First-principles data

Formula & System & Theory & Remark & ω_harm [cm⁻¹] \\
\hline
α-cristobalite SiO2(101) with 4.9 single silanols per nm² & band of the Si-O stretch of OH bonded to Hf and Si (one mode per cell) at the reacting site after the step O-H* + HfCl4 → O-HfCl3* + HCl, 1.6 nm² cell & GGA-PBEsol & such values missed their lab check in r2SCAN+rVV10; the product may have lower forms; less sure, as it couples to atoms that were held & 807 \\